At the PBEsol level, V substituting for Ga in Ti2GaC MAX phase in P63/mmc (1 in 8) shows a substitutional energy of 2.44 eV. At the r²SCAN level, the point defect $\mathrm{Ru_{Ir}}$ in Ba$_{3}$Ir$_{4}$Ge$_{4}$ in I$\bar{4}$2m (sublattice concentration 1/12) shows a substitutional energy of 0.55 eV. According to SevenNet-0 (machine-learned potential), the point defect $\mathrm{S_{Se}}$ in a sheet of HgTeSe$_{2}$ (sublattice concentration 1/24) (remark: doubtful: it relaxed to a cell whose proportions differ from the given one's by over 8%) has a substitutional energy of 0.25 eV. At the r²SCAN level, Ti substituting for Zr in Hf2Zr2Al3 in P6/mmm (1 in 12) shows a substitutional energy of 0.55 eV. According to rVV10, the point defect $\mathrm{Cl_{Se}}$ (site 6 of 6) in TaW$_{3}$Se$_{6}$Te$_{2}$ in P3m1 (sublattice concentration 1/18) has a substitutional energy of 0.78 eV. According to TM, the point defect $\mathrm{Mn_{Ta}}$ in TaIrSi in Pnma (sublattice concentration 1/8) (remark: doubtful: it includes the strain energy of another functional's geometry) has a substitutional energy of 1.50 eV. At the AM05 level, the point defect $\mathrm{Ni_{Zn}}$ in VZn$_{3}$Ga$_{3}$ in R$\bar{3}$m (sublattice concentration 1/12) (remark: doubtful: it includes the strain energy of another functional's geometry) shows a substitutional energy of -0.29 eV. At the rVV10 level, the point defect $\mathrm{Pb_{Sb}}$ in SbAsS$_{3}$ in Pnma (sublattice concentration 1/8) shows a substitutional energy of 0.09 eV. According to BEEF-vdW, S incorporated on the Cl sublattice (site 1 of 3) in ordered RuCl₂.₅Br₀.₅ in Amm2 (1/20 substitution) (remark: doubtful: it includes the strain energy of another functional's geometry) has a substitutional energy of 0.65 eV. According to mBEEF, the point defect $\mathrm{Ru_{Ti}}$ in geikielite (MgTiO$_{3}$) in R$\bar{3}$ (sublattice concentration 1/14) (remark: doubtful: it includes the strain energy of another functional's geometry) has a substitutional energy of 7.30 eV. According to PBEsol, the point defect $\mathrm{Ga_{Pd}}$ in TaPd in P4/nmm (sublattice concentration 1/16) has a substitutional energy of 0.52 eV. According to MACE-MPA-0 (machine-learned potential), the point defect $\mathrm{P_{S}}$ (site 3 of 3) in Cd$_{6}$S$_{5}$Se in P2/m (sublattice concentration 1/10) has a substitutional energy of 1.70 eV. At the SOGGA level, Si substituting for C in La3Rh2C2N3 in I4/mmm (1 in 10) (remark: doubtful: it includes the strain energy of another functional's geometry) shows a substitutional energy of -1.91 eV. At the PBEsol level, the point defect $\mathrm{Pt_{Ni}}$ (site 1 of 3) in CoNi$_{3}$CuAl$_{5}$ in P4mm (sublattice concentration 1/12) shows a substitutional energy of -0.52 eV. According to TM, the point defect $\mathrm{Sc_{Cd}}$ in cinnabar-type CdTe (sublattice concentration 1/12) (remark: doubtful: it includes the strain energy of another functional's geometry) has a substitutional energy of -0.74 eV. At the HSE06 level, Be substituting for Si (site 1 of 2) in kyanite (Al2SiO5) in P-1 (1 in 4) (remark: doubtful: it includes the strain energy of another functional's geometry) shows a substitutional energy of 6.87 eV.